Simulation summary

Mg2Sr6N (space group Fm-3m, No. 225), neutral vacancy on the strontium sublattice (V_Sr), 36-atom cell by DFT-r2SCAN => DOS within ~0.4 eV of E_F 0.890 states/eV per atom
(11-20) Ga3PSb2 surface (space group P3m1, No. 156), 8.3 Å film by DFT-PBEsol => γ_surf 0.52 J/m²
SnTaSSe3 (space group P3m1, No. 156) by HSE06+D3(BJ) => DOS within ~0.4 eV of E_F 0.245 states/eV per atom
DyFe4Cu3O12 (space group Im-3), neutral Fe vacancy, 40-atom cell by DFT-r2SCAN => DOS within ~0.4 eV of E_F 0.395 states/eV per atom, spin polarization P close to the Fermi level -46.90 %, total magnetic moment per cell 29.59 Bohr magnetons, maximum site-projected spin moment 4.896 Bohr magnetons
Ca2In2Bi3 (space group C2/m) by DFT-HSE06 => DOS within ~0.2 eV of E_F 0.196 states/eV per atom
LaScPt2Zn (space group I-4m2) by PET-OMAD-S (machine-learned potential) (remark: without LO-TO splitting) => highest-frequency Γ mode without LO–TO splitting 235 cm-1
Ga3AlBaO7 (space group P6_3, No. 173) by DFT-r2SCAN (remark: doubtful) => hole eff. mass (directional harmonic avg.) 2.158 mₑ
Ti4Zr3As4 (space group Immm, No. 71) by r2SCAN+D3(BJ)-ATM+SOC => heat of formation -1.05 eV/atom